First-principles data

compound  space group  system  functional  remark  result
Fe2NiB  Pnma  (010) surface, 9.8 Å film  DFT-r2SCAN  doubtful: it includes the strain energy of another functional's geometry  surface formation energy 2.57 J/m²
tetragonal Ag9Zn2Al  P4/mmm  neutral missing Ag atom (site 1 of 4), 24-atom supercell  DFT (LDA)  doubtful  N(E) within ~0.4 eV of E_F 0.273 states/eV per atom